According to DD-PBE0 on HSE06 geometries, aluminum on the lanthanum site (Al(La)) in hexagonal lanthanum oxide in P3̄m1 (charge +1, spin 1/2, about Cs symmetry, nucleus: La with 7 O at 2.35 to 2.77 Å, 4.98 Å from the atom with the most spin, mean of 2 alike) (remark: the isotropic part lacks core polarization) has a ¹³⁹La isotropic hyperfine coupling constant of 1.93 MHz and an anisotropic HF constant b of ¹³⁹La (defined by A∥ = a + 2b) of 0.64 MHz.